First-principles data

formula; space group; case; method; remark; surface formation energy [J/m²]; experiment
Fe₂CoNi₃; C2; (100) face, 4.1 Å film; PET-OMat-S (machine-learned potential); -; 2.03; -
scheelite-type zirconium silicate; -; (101) face, 12.9 Å film; optB86b-vdW; doubtful: it includes the strain energy of another functional's geometry; 1.87; -
Hf₂Si (dihafnium silicide); I4/mcm; (101) face, 14.0 Å film; SevenNet-0 (machine-learned potential); -; 2.07; -
AlB₂N₃; I4̄m2; (100) face, 8.1 Å film; PBEsol+D3; doubtful: it includes the strain energy of another functional's geometry; 2.83; -
rock-salt LiCl; Fm-3m; (110) surface, 5.4 Å film; GGA-PBEsol; -; 0.42; -
Ru₂Ir; Immm; (100) face, 9.5 Å film; r²SCAN; -; 3.18; -
Mo (molybdenum); -; (001) face, 9.5 Å film; PET-MAD-S 1.6 (machine-learned potential); -; 3.36; Mo (bcc, Im-3m): mean surface energy 2.2 J/m²
CdHgZnS₃; P3m1; (112̄0) face, 8.0 Å film; Stillinger-Weber (force field); -; 0.88; -
InPbTe2; R-3m; (11-20) surface, 6.8 Å film; GGA-PBE; -; 0.27; -
In₃GaN₄; Cm; (010) face, 8.6 Å film; optB88-vdW; doubtful: it includes the strain energy of another functional's geometry; 1.52; -
Ca₂NBr (calcium nitride bromide); R3̄m; (112̄0) face, 7.3 Å film; GGA-PBEsol; -; 0.85; -
ZrPtGe₂; Pmn2₁; (100) face, 4.1 Å film; MACE-MPA-0 (machine-learned potential); -; 1.13; -
anti-CdI2-type silver oxide; -; (101̄1) face, 12.1 Å film; GGA-PBEsol; doubtful: it includes the strain energy of another functional's geometry; 0.76; -
cubic niobium carbide; -; (001) face, 4.4 Å film; GGA-PBE; doubtful: it includes the strain energy of another functional's geometry; 1.41; NbC (Fm-3m): mean surface energy 2.35 J/m²
Li₂AgBr₃; C2/m; (010) face, 18.0 Å film; PBE+D3(BJ); doubtful: it includes the strain energy of another functional's geometry; 0.42; -
PtNiGe₂; Pmn2₁; (100) face, 3.6 Å film; WC; doubtful: it includes the strain energy of another functional's geometry; 1.27; -
khatyrkite (Al₂Cu); -; (100) face, 11.9 Å film; AM05; doubtful: it includes the strain energy of another functional's geometry; 1.73; -
Co₂B (dicobalt boride); I4/mcm; (101) face, 7.9 Å film; SevenNet-l3i5 (machine-learned potential); -; 2.53; -
CuAl₃; R3̄m; (010) face, 5.6 Å film; GGA-PBEsol; -; 1.15; -
CoNi₂Al₃; P4/mmm; (110) face, 4.0 Å film; LDA; doubtful: it includes the strain energy of another functional's geometry; 2.30; -
B20 MnSi; P213; (001) surface, 6.8 Å film; GGA-PBE; -; 2.05; -
β-gallium nitride; -; (110) face, 9.5 Å film; PBEsol+D3(BJ); doubtful: it includes the strain energy of another functional's geometry; 2.49; -
Ta₃Nb₂; C2/m; (001) face, 10.3 Å film; GGA-PBE; doubtful: it includes the strain energy of another functional's geometry; 2.34; -
FeCo4; C2/m; (100) surface, 3.6 Å film; GGA-PBEsol; -; 2.87; -